Calculated properties

We ran r²SCAN+rVV10 on the (100) surface of SnGe$_3$Te$_4$ (space group Pmmm) (terminated by a half layer of Ge$_2$Te$_2$, with SnGeTe$_2$ beneath) and found that its vertical relaxation of surface germanium (negative towards the centre of the slab) is -0.38 Å and its vertical relaxation of surface tellurium (negative towards the centre of the slab) is 0.01 Å.
We ran r2SCAN on the (0001) surface of LaSeF (space group P6$_3$/mmc) (terminated by a half layer of Se, with LaF beneath) and found that its vertical relaxation of surface selenium (negative towards the centre of the slab) is -0.25 Å.
We ran r2SCAN on the (0001) surface of NdAuSb (space group P6$_3$/mmc) (terminated by a half layer of Nd, with Sb beneath) and found that its vertical relaxation of surface neodymium (negative towards the centre of the slab) is -0.46 Å.
When the (101) surface of YbPdGa (space group Pnma) (PdGa-terminated, with Ga beneath) is calculated with r2SCAN, the vertical relaxation of surface palladium (negative towards the centre of the slab) is -0.21 Å and the vertical relaxation of surface gallium (negative towards the centre of the slab) is -0.20 Å.
We ran r2SCAN on the (10$\bar{1}$0) surface of TiNb$_3$S$_6$ (space group P6$_3$22) (terminated by a half layer of Nb$_2$S$_4$, with TiNb$_2$S$_4$ beneath) and found that its vertical relaxation of surface niobium (negative towards the centre of the slab) is -0.39 Å.
When the (110) surface of TbAl2 (space group Fd-3m) (ending in half a plane of Al over TbAl) is calculated with r2SCAN, the vertical relaxation of surface aluminum (negative towards the centre of the slab) is -0.20 Å.
When the (101) surface of CaRhBN (space group P4/nmm) (Ca-terminated, with Rh beneath) is calculated with r2SCAN, the vertical relaxation of surface calcium (negative towards the centre of the slab) is -0.35 Å.
When the (110) surface of BaB$_6$ (space group Pm$\bar{3}$m) (terminated by a half layer of BaB$_2$, with 2 B beneath) is calculated with r2SCAN, the vertical relaxation of surface barium (negative towards the centre of the slab) is -0.03 Å and the vertical relaxation of surface boron (negative towards the centre of the slab) is -0.27 Å.
We ran r²SCAN+rVV10 on the (010) surface of K$_2$NaInSb$_2$ (space group Cmce) (K-terminated, with Sb beneath) and found that its vertical relaxation of surface potassium (negative towards the centre of the slab) is -0.04 Å.
We ran r2SCAN on the (311) surface of Ba$_2$CuF$_6$ (space group Cmce) (F-terminated, with 2 F beneath) and found that its vertical relaxation of surface fluorine (negative towards the centre of the slab) is -0.29 Å.
We ran r2SCAN on the (10-10) surface of V4Al23 (space group P63/mmc) (ending in V over 4 Al and 2 Al) and found that its vertical relaxation of surface vanadium (negative towards the centre of the slab) is -0.24 Å.
We ran r²SCAN+rVV10 on the (011) surface of SrLaAuTe$_2$S (space group Cmcm) (terminated by Au (out of AuTe), with Te (out of AuTe) and S beneath) and found that its vertical relaxation of surface gold (negative towards the centre of the slab) is -0.48 Å.
We ran r2SCAN on the (10$\bar{1}$1) surface of Co$_3$Si (space group P6$_3$/mmc) (terminated by 2 Co, with CoSi beneath) and found that its vertical relaxation of surface cobalt (negative towards the centre of the slab) is -0.17 Å.
We ran r²SCAN+rVV10 on the (001) surface of C$_{13}$H$_{14}$Cl$_2$N$_2$Zn (space group P2$_1$/m) (Cl-terminated, with 2 H beneath) and found that its vertical relaxation of surface chlorine (negative towards the centre of the slab) is -0.04 Å.
We ran r2SCAN on the (010) surface of orthorhombic MgGeN$_2$ (N-terminated, with MgGe beneath) and found that its vertical relaxation of surface nitrogen (negative towards the centre of the slab) is 0.01 Å.
We ran r2SCAN on the (011) surface of RuP$_2$O$_7$ (space group P$\bar{1}$) (terminated by a half layer of O, with P, a half layer of O and 2 O beneath) and found that its vertical relaxation of surface oxygen (negative towards the centre of the slab) is -0.51 Å.